Calculated properties

## Mn impurity at the fcc Cu Σ9[1-10](111)/(-1-15) asymmetric tilt grain boundary, substituting for Cu 1.4 Å from the boundary plane, one solute atom per 1.00 nm²
DFT-r2SCAN results
remark: this method missed its lab check
E_seg relative to a substitutional site in bulk Cu (negative if bound): -0.15 eV